Formula	Symmetry	Method	Elastic constant C$_{46}$ [GPa]
NaV(SO4)2	C2/m	r2SCAN+U	-6.0